DFT results

When Sr2MgAg (P4/mmm) is calculated with PET-OMat-S (machine-learned potential) (remark: without LO-TO splitting), the highest-frequency Γ mode without LO–TO splitting is 158 1/cm.

When Hf9Se2S16 (C2/m, monoclinic) (middle one of the dopant pairs) is calculated with HSE06+D3, the theoretical largest eigenvalue gap in the neighborhood of the Fermi level is 1.844 eV, the theoretical energy of the lowest unoccupied state relative to the highest occupied state is 1.844 eV and the pairwise interaction energy ΔE_int (positive = repulsive) is -0.009 eV.

We ran HSE06+D3(BJ) on neutral Va_Te (site 1 of 3) in Sb2SSeTe (P1, triclinic) (30-atom supercell, elemental reference states) (remark: doubtful: it includes the strain energy of another functional's geometry) and found that its formation enthalpy is 1.18 eV.

When β-LiPb is calculated with DFT-HSE06, the D(E) averaged from about 0.4 eV below to about 0.4 eV above EF is 0.314 states/eV per atom.

We ran AM05 on Hf2Co12Si7 (P-6) and found that its theoretical energy of the lowest unoccupied state relative to the highest occupied state is 0.000 eV.

When a neutral C vacancy (next to 1 Mo and 3 Si) in Ti2Si2MoC5 (R3m) (40-atom cell, from the pure elements) is calculated with SevenNet-0 (machine-learned potential), the formation enthalpy is 0.80 eV.

We ran BEEF-vdW on a (001) slab of MoCo8 (I4/mmm, tetragonal) (d_slab = 3.5 Å) (remark: doubtful) and found that its total magnetic moment per atom is 1.28 Bohr magnetons per atom.

We ran HSE06+D3(BJ) on neutral Va_Cd in Mg2CdSn3O6 (Cm, monoclinic) (48-atom supercell, elemental reference states) (remark: doubtful: it includes the strain energy of another functional's geometry) and found that its formation enthalpy is 4.59 eV.

We ran DFT-r2SCAN on MgAg2In (Fm-3m, cubic) and found that its lattice constant a is 6.690 Å.

When the (010) surface of Cs2BaI4 (C2/m) (10.2 Å film) is calculated with DFT-HSE06, the E_vac − E_VBM is 6.39 eV.

When Ga substituting for Al (site 3 of 4) in Ti3Al7 (P-1) (1 in 21) is calculated with r²SCAN+SOC, the D(E) averaged from about 0.4 eV below to about 0.4 eV above EF is 0.435 states/eV per atom.

We ran DFT (LDA) on Sn substituting for Al in Rh4Al (I4/m) (25% Sn) and found that its D(E) averaged from about 0.4 eV below to about 0.4 eV above EF is 1.011 states/eV per atom.

When P_Si (site 2 of 5) in Ge9Si5 (Cm, monoclinic) (site fraction 1/15) is calculated with DFT-HSE06 (remark: doubtful: it includes the strain energy of another functional's geometry), the energy of substitution is 0.81 eV.

When Pb_Mn in rock-salt MnN (site fraction 1/16) is calculated with MACE-MPA-0 (machine-learned potential) (remark: not the ground state), the energy of substitution is 4.40 eV.

We ran optPBE-vdW on neutral Va_Sr in Ba8Sr6Ir (R-3, rhombohedral) (30-atom simulation cell) and found that its D(E) averaged from about 0.4 eV below to about 0.4 eV above EF is 1.343 states/eV per atom.

When neutral P_Al (next to 2 As and 2 P) in Al4PAs2Sb (Amm2, orthorhombic) (32-atom supercell, elemental reference states) is calculated with r²SCAN+D3(BJ)-ATM (remark: doubtful: it includes the strain energy of another functional's geometry), the formation enthalpy is 3.13 eV.